DFT results

According to PBEsol+DMFT, Fe$_4$Pt$_3$Pd$_2$ in #12 has a maximum dynamically screened moment of a d shell in the paramagnetic state of 2.683 μB and a max. instantaneous d moment of 2.872 μB. At the PBEsol+DMFT level, Fe3Zn in I4/mmm shows a maximum dynamically screened moment of a d shell in the paramagnetic state of 1.969 μB and a max. instantaneous d moment of 2.391 μB.